Computed values

Task: estimate the r2SCAN result for Ce1 O2 (space group No. 225) (fluorite structure, uniaxial tension along [110], all other stress components relaxed) (remark: not checked against measurements; approximate; only a few wavevectors were tested).
Answer: σ_true at first loss of stability (by phonon softening) 15.0 GPa and engineering strain at which the crystal first becomes unstable in tension 13.8 %